Calculated properties

According to r2SCAN+rVV10, the reaction Zn-O + HCl → Zn-Cl + H-O of one molecule with one Zn-O bond in Zn2SiO4 glass (single 3.36 Å bond chosen for low ETS, 3 O around the attacked Zn, 1 Si and 2 Zn around the leaving O, whose other bonds make 64°, 113° and 139° with this one) (remark: this method missed its lab check on reaction energies; a learned potential made the glass; other bonds change too; the search is unsure in glasses with a metal; the molecule falls apart with no barrier; the attacked bond doesn't fully break; counted from a lower form of the glass) has a ΔGr (T = 25 °C, pi = 1 bar for every gas) of -1.45 eV, a ΔGr (T = 400 °C, pi = 1 bar for every gas) of -0.84 eV and a ΔGr (T = 900 °C, pi = 1 bar for every gas) of -0.06 eV.
At the rev-vdW-DF2 level, the reaction Ni(PF3)* → Ni* + PF3* on Ni/Si-terminated NiSi(010) (axes b < a < c) (remark: this method missed its lab check; the surface itself rearranges; no saddle, as the path falls straight to the products) shows an energy of the highest point on the proposed path relative to the adsorbed reactant of 0.46 eV.
According to r2SCAN+rVV10//rev-vdW-DF2, Ti(CH2)* → Ti* + CH2* on the Si/Ti-terminated (0001) surface of Ti5Si3 (remark: this method puts whole depositions too far uphill; run without spin, with rev-vdW-DF2's change with spin added; the program warned about an electronic state) has a reaction energy at infinite separation of the adsorbed species of -0.24 eV.
According to DFT (PBEsol), Sb at the Σ3 (111)[1-10] symmetric tilt grain boundary in bcc Mo (one solute atom per 0.69 nm²) (remark: only its sign in r2SCAN was checked against measurements) has a Rice-Wang strengthening energy per solute atom (positive = strengthening, negative = embrittling), solute left at its as-cleaved site of -1.89 eV.
At the HSE06 (partly with r2SCAN force constants) + T-matrix level, a substitutional Cd impurity at the Ga site (Cd(Ga)) in wurtzite GaN (net charge -1 e) (remark: not checked against measurements; the defect's scattering is probably a little low; a charged defect's resonance can depend on the cell's size) shows a lowest resonance frequency of phonon scattering from scattering phase shifts, sharp and broad resonances alike of 3.4 THz.
At the transition-state theory with Eckart tunneling on PBE0-D3(BJ)//ωB97X-D3(BJ) level, the gas-phase reaction Al(CH3CH(CH3)O)(CH3)2 + SiCl(OSiH3)3 → Al(CH3CH(CH3)O)(CH3)Cl + Si(CH3)(OSiH3)3 (second reactant: a molecular model of a chloride; surface modeled: silica) (remark: not checked against measurements; the pair has a much lower bound form, so the molecule may stay on the site instead; another of the model's groups binds in the highest saddle, which may lie too low) shows a base-10 logarithm of the limiting high-pressure rate constant k∞ in cm³ molecule⁻¹ s⁻¹ at 100 °C of -25.7, a base-10 logarithm of the limiting high-pressure rate constant k∞ in cm³ molecule⁻¹ s⁻¹ at 200 °C of -24.2, a base-10 logarithm of the limiting high-pressure rate constant k∞ in cm³ molecule⁻¹ s⁻¹ at 300 °C of -23.1 and a base-10 logarithm of the limiting high-pressure rate constant k∞ in cm³ molecule⁻¹ s⁻¹ at 400 °C of -22.3.
At the HSE06 ΔSCF on r2SCAN geometries level, Sn on In's site next to Zn on Ga's site in CuAu-I ordered InGaAs2 in P-4m2 (In and Ga in alternate (001) planes (the real alloy is mostly random), charge 0, atom: Zn with 4 As at 2.46 to 2.51 Å, part of the defect) (remark: such values missed their lab check, which had only other elements; one k-point can split like atoms by about 0.3 eV) shows a Zn 2p core-level binding energy shift relative to substitutional Zn on the Ga site in charge state -1 of 0.26 eV.
At the PBE0-D3(BJ)/SMD//B3LYP-D4 level, water attack on cluster-modeled AlN (Al(NH2)2(NH3)-NHAl(NH2)2(NH3)) with Al-N bond rupture in aqueous solution (pure-water hydrolysis, 3 explicit water molecules added) (remark: this method missed its lab check; the metal has fewer neighbors than in many solids, so may react far more easily than its film; the metal may hold too few waters; ωB97M-V's barriers on metals are below measured ones; forms with a further bridge, which can be much lower, were left out) shows a ΔG‡(25 °C, largest rise from reactants or any earlier minimum) of 32.4 kJ mol⁻¹ and a log10 of the pseudo-first-order Eyring rate constant per bond in s⁻¹ at 25 °C in pure water of 7.1.
At the r2SCAN molecular dynamics level, one impact of a neutral 25 eV F atom on unsupported monolayer graphene (incident along the normal, aimed at a point 0.1 Å from the highest C atom, on a line that passes 0.10 Å from C at the top and 1.36 Å from C at the top, slab at 0 K, depths below the host's highest atom, negative above it) (remark: one trajectory, not a mean) shows a projectile depth d(t = 0.6 fs) of -2.96 Å, a projectile depth d(t = 4.4 fs) of -2.33 Å, a projectile depth d(t = 8.2 fs) of -1.70 Å, a projectile depth d(t = 12.7 fs) of -1.02 Å, a projectile depth d(t = 13.9 fs) of -0.90 Å and a projectile depth d(t = 34.8 fs) of -1.20 Å.
According to r2SCAN meta-GGA, a Zn atom (bonded to 4 O at 1.93 to 2.10 Å) in amorphous indium-zinc oxide (1:2 In:Zn) (non-defective cell, melt-quench realization 6) (remark: such values missed their lab check; a learned potential made the glass; the sign means little, as η is near 1) has a ⁶⁷Zn quadrupole coupling constant (C_Q) of 16.7 MHz and an asymmetry parameter η of the electric field gradient tensor of 0.96.
At the DD-PBE0 on HSE06 geometries level, a substitutional vanadium impurity at the Si site in β-Si3N4 in P6_3/m (charge -2, spin 3/2, about Cs symmetry, nucleus: V with 4 N at 1.98 to 2.00 Å, part of the defect and with the most spin) shows a Voronoi spin population of the atom of 2.497 electrons.
According to r2SCAN+rVV10, a neutral In atom on Si's site in clean P-terminated Si(001)-2×1 (slab area 2.36 nm² per cell) (remark: this method missed its lab check; includes a rearrangement of the surface) has a segregation energy from the ninth atomic layer to the third atomic layer (under a dimer row), negative if favorable of 0.21 eV.
At the PBEsol on r2SCAN geometries level, an added W atom in organosilicate glass (SiCOH), methyl-to-silicon ratio 2:3 (mean over the most stable site of each cell) (remark: not checked against measurements; the glass is a bond-switching model; this method may prefer other sites) shows a donor level (1+/0) above Ev of 2.03 eV.
At the ωB97M-V/SMD//B3LYP-D4 level, the Al-P hydrolysis step in acidic wet etching of AlP (modeled by the AlCl2(H2O)-PH2 cluster) with aqueous H3O⁺ (1 M etchant, +3 explicit H2O, hydrolytic cleavage) (remark: this method missed its lab check; the vibrations don't confirm a saddle; includes the metal's uptake of water; the metal may hold too few waters) shows an Eel(TS2, Al–P cleavage) − Eel(separated reactants) of -140.8 kJ mol⁻¹.
According to ωB97X-D3(BJ), the protonolysis reaction WH3(O)F(g) + H2(g) → WH4(O)(g) + HF(g) has a W-H distance (new bond, first product) of 1.78 Å, a BO_Mayer(W–H) of the new bond in product 1 of 0.95, a first product's Hirshfeld charge on tungsten of 0.59 e, a r_H–F (new bond in product 2) of 0.93 Å and a Mayer bond order of the second product's new hydrogen–fluorine bond of 0.97.
At the r2SCAN meta-GGA level, an O atom (bonded to 4 Zn; 3.55 Å from the defect) at an O vacancy with one H 3.4 Å away (charge -1; as H on metal; the missing O was bonded to 1 Ga and 2 Zn; the metals nearest to the vacant site are Zn at 1.6 Å, Zn at 1.7 Å, Zn at 2.1 Å, Zn at 2.2 Å and Zn at 3.3 Å) in a-InGaZnO (In:Ga:Zn = 1:1:4) (remark: not checked against measurements; a learned potential made the glass; it may ionize in a larger cell; metals trap two of the electrons, and in HSE06 such forms are almost never as stable as charge +1; includes a lasting rearrangement of the glass; without the cell's charged background, about 0.2 eV higher per unit of positive charge; with the core hole its sign may differ) shows an initial-state O 1s core-level binding energy shift relative to the O average in the defect-free film of -0.48 eV and an initial-state O 1s core-level binding energy shift relative to the same atom in the defect-free structure of -0.02 eV.